Computed values

[r2SCAN] Co2Ni3In (Cmmm): energy of formation = 0.04 eV/atom
[HSE06] Fe2Nb4O13 (C2/m): energy of formation = -2.46 eV/atom
[r2SCAN] Mn2TaO6 (P42nm): energy of formation = -2.44 eV/atom
[r2SCAN] MoSi2-type OsAl2: energy of formation = -0.64 eV/atom
[r2SCAN] Zn3In2O4 (R3m): energy of formation = -1.42 eV/atom
[r2SCAN] SrLa3SbSe4 (Cm): energy of formation = -2.11 eV/atom
[r2SCAN+U+rVV10] MnPdF4 (R-3): energy of formation = -2.17 eV/atom
[r2SCAN+rVV10] TaPd2Se4 (Pnnm): energy of formation = -0.62 eV/atom
[r2SCAN+U] MnAlO3 (P-1): energy of formation = -2.66 eV/atom
[r2SCAN] Sr2Cu3Co2N3 (P4mm): energy of formation = -0.28 eV/atom
[r2SCAN+rVV10] Sc2SeS2 (C2/c): energy of formation = -2.09 eV/atom
[r2SCAN] AuGaHfO3 (P21/c): energy of formation = -2.44 eV/atom
[r2SCAN] Na2AlBO4 (P21/c): energy of formation = -2.54 eV/atom
[r2SCAN+U] Sr2MoO4 (I4/mmm): energy of formation = -2.77 eV/atom
[r2SCAN] ZnNbF6 (I4/m): energy of formation = -2.98 eV/atom
[r2SCAN] ReSi3 (Fddd), without spin polarization: energy of formation = -0.07 eV/atom
[r2SCAN] MgCoC (P3m1): energy of formation = 0.06 eV/atom
[r2SCAN] Y2MnNi (I41md): energy of formation = -0.16 eV/atom
[r2SCAN] Na3Mn2P3 (Pmma): energy of formation = -0.52 eV/atom
[r2SCAN] TlPr2MnTe5 (P2/c): energy of formation = -1.14 eV/atom
[r2SCAN] Bi8IrO15 (P1): energy of formation = -1.13 eV/atom
[r2SCAN] LaMg3N3 (R-3m): energy of formation = -1.01 eV/atom
[r2SCAN] Nb7Fe4Ge2 (C2/m): energy of formation = -0.20 eV/atom
[r2SCAN+U] trititanium pentoxide (Ti3O5) (P21/c): energy of formation = -3.21 eV/atom; vs experiment: Ti3O5 (C2/m): formation enthalpy -2445 kJ/mol (298 K)
[r2SCAN] BaAg2MnO6 (P-1): energy of formation = -1.21 eV/atom
[rev-vdW-DF2] Cd3Sb2S (P-6m2): energy of formation = -0.08 eV/atom
[r2SCAN] Ca2Co3RuGa3Ge (Pmm2): energy of formation = -0.28 eV/atom
[r2SCAN+rVV10] HfTiSbSe6 (C2/m): energy of formation = -1.00 eV/atom
[r2SCAN+rVV10] LaYNiS5 (C2/m): energy of formation = -1.64 eV/atom
[r2SCAN+rVV10] BaMn2As2 (I4/mmm): energy of formation = -1.00 eV/atom
[optB86b-vdW] Be2PdBr4Cl2 (C2/m): energy of formation = -0.97 eV/atom
[r2SCAN] Mo4Fe3Si5 (Amm2): energy of formation = -0.30 eV/atom